formula; space group; system; method; remark; result
gold; Fm-3m; Cl_{Au} defect; r2SCAN; not checked against measurements; formation energy relative to the most stable Cl site 0.00 eV
hydroxylated MgO(111), with 13.1 bridging OH per nm²; -; band of the O-H stretch of OH bonded to three Mg (6 modes per cell) at the reacting site before the step O-H* + HfCl4 → O-HfCl3* + HCl, cell area 0.9 nm²; rev-vdW-DF2; -; average bond length for the stretching mode 0.964 Å
tetragonal (P42/nmc) HfO2 with Ti on 6.25% of the cation sites; -; clamped to the polar phase's (111) plane at -2% biaxial strain, in its own lowest orientation, one quasi-random Hf30Ti2O64 cell; r²SCAN+rVV10; "not checked against measurements; the tetragonal cell is distorted, and is tetragonal only on average"; "shortest cell edge in the pseudocubic setting 5.080 Å; intermediate pseudocubic lattice parameter 5.086 Å; largest pseudocubic lattice parameter 5.248 Å"
α-cristobalite SiO2(101) terminated by 4.9 non-geminal single silanol groups per nm²; -; reaction O-H* + Hf(NEt2)4 → O-Hf(NEt2)3* + HNEt2 (first ligand exchange), 1.63 nm² surface cell; ωB97M-V//r²SCAN+rVV10; not checked against measurements; "energy of adsorption before reaction, with negative values for bound states -1.24 eV; best-site reaction energy including product desorption, from separated reactants to separated products (best of the sites found) -2.21 eV; reaction energy from separated reactants to adsorbed products, before desorption -2.47 eV"
Ag in place of one Ru atom 0.2 Å below the Ru/Si-terminated CsCl-type RuSi(110) surface; -; -; r²SCAN+rVV10 on rescaled rev-vdW-DF2 geometries; the same calculation in rev-vdW-DF2 missed its lab check on pure metals; E_sub (Ag replacing Ru, solid Ag and Ru as references) 1.36 eV
e + SbH2(NCO) → H + SbH(NCO)+ + 2e (dissociative ionization, gas phase); -; -; PBE0-D3(BJ)//ωB97X-D3(BJ); not checked against measurements; thermodynamic energy threshold E_thr at 0 K 10.90 eV
surface reaction Al(C2H5)2* + RhCl(CO)2* ⟶ Al(C2H5)2Cl* + Rh(CO)2* on the Al/Rh-terminated RhAl(110) slab; -; -; harmonic transition-state theory on optB88-vdW//rev-vdW-DF2; the same calculation in rev-vdW-DF2 missed its lab check on barriers; "log10(k_f/s⁻¹) at 200 °C, per site at unit coverages 13.0; log10(k_f/s⁻¹) at 300 °C, per site at unit coverages 13.1; log10(k_f/s⁻¹) at 400 °C, per site at unit coverages 13.1; log₁₀(k_−1/s⁻¹), reverse step, per site with θ = 1 for each reacting adsorbate, T = 300 °C 5.6"
hydrolysis of the Si–Ge bond in the SiGe cluster model Si(GeH3)F2-GeH3 by H2O in aqueous solution; -; neat H₂O, associative path, 3 added explicit H₂O; ωB97M-V/SMD//B3LYP-D4; "this method missed its lab check; in ωB97M-V/SMD it lies below a neighboring minimum, so is no barrier from that side"; free energy of the third transition state (2 hydrogen transfers) relative to the isolated reactants at 25 °C 42.1 kJ mol⁻¹